Calculated properties

Q: What does PET-MAD-S 1.6 (machine-learned potential) give for orthorhombic HfTaNbC3 (Imm2, #44)?
A: The bulk modulus K is 257 GPa.

Task: estimate the MACE-MPA-0 (machine-learned potential) result for monoclinic TaNbAs3P (Cm, #8).
Answer: bulk modulus K 147 GPa

Task: estimate the rigid-ion Morse (force field) result for trigonal MgZn5O6 (P31m, #157).
Answer: bulk modulus K 145 GPa

Q: What does DFT-PBEsol give for trigonal Sc3Ga5BAl3N12 (P31m, #157)?
A: The bulk modulus K is 182 GPa.

Q: What does MACE-MPA-0 (machine-learned potential) give for monoclinic TiV3O8 (P2/m, #10)?
A: The bulk modulus K is 207 GPa.

Task: estimate the PET-OMat-S+D3(BJ) (machine-learned potential) result for monoclinic CdHg3SeTe3 (Cm, #8).
Answer: bulk modulus K 39 GPa

Q: What does MACE-MPA-0 (machine-learned potential) give for monoclinic Cd3Ga2SnO8 (Cm, #8)?
A: The bulk modulus K is 131 GPa.

Task: estimate the DFT-PBE result for tetragonal In2SbP (P-4m2, #115).
Answer: bulk modulus K 46 GPa

Q: What does MACE-MPA-0+D3(BJ) (machine-learned potential) give for rhombohedral GaLu3O6 (R3, #146)?
A: The bulk modulus K is 163 GPa.

Q: What does PET-OMat-S (machine-learned potential) give for rhombohedral NiSnAs2 (R3m, #160)?
A: The bulk modulus K is 66 GPa.

Q: What does MACE-MPA-0 (machine-learned potential) give for monoclinic HfTiMo2O8 (P2, #3)?
A: The bulk modulus K is 148 GPa.

Experiment gives Si (Fd-3m) a bulk modulus of 99 GPa (experimental reference value).
Q: What does DFT-r2SCAN give for c-silicon?
A: The bulk modulus K is 96 GPa.